DFT results

* freestanding (001)-oriented monoclinic Hf0.5Zr0.5O2 (P21/c) thin film with a thickness of 6 cation layers, Hf and Zr in alternate planes, 2×1 cell, bare, doped with 1 Ti for Hf per 53 Å² cell, dopants in the outermost cation layer at the face with the lower vacuum level before doping: r²SCAN+rVV10 (remark: this method missed its lab check; includes a lasting rearrangement of the host) energy change on moving Ti from the slab centre to this site (negative if favourable) -0.798 eV per Ti